Simulation summary

HSE06 with spin–orbit coupling gives an In0.125Al0.5Ga0.375As0.25Sb0.75/In0.375Al0.5Ga0.125As0.5Sb0.5 heterostructure, coherently strained to (001)-oriented InAs a conduction-band edge of In0.375Al0.5Ga0.125As0.5Sb0.5 above that of In0.125Al0.5Ga0.375As0.25Sb0.75 of -0.222 eV, a valence-band edge of In0.125Al0.5Ga0.375As0.25Sb0.75 above that of In0.375Al0.5Ga0.125As0.5Sb0.5 of 0.168 eV, a calculated energy gap of In0.125Al0.5Ga0.375As0.25Sb0.75 of 1.135 eV and a calculated energy gap of In0.375Al0.5Ga0.125As0.5Sb0.5 of 1.081 eV.